DFT results

α-cristobalite SiO2(101) with 4.9 single silanols per nm², band of the O-H stretch of weakly hydrogen-bonded OH bonded to Mg and Si (one mode per cell) at the reacting site after the step Mg-O-H* + HfCl4 → Mg-O-HfCl3* + HCl (earlier: MgCp2 binds at O-H and loses Cp as CpH, then H2O replaces the grafted group's Cp with OH, releasing CpH), 1.6 nm² cell | r²SCAN+rVV10 (remark: the product may have lower forms) | average length of the bonds undergoing the stretching vibration: 0.974 Å | interatomic force constant along the bond axis, from the Cartesian Hessian: 43.8 eV/Å² | hydrogen-bonded H···Cl separation: 2.44 Å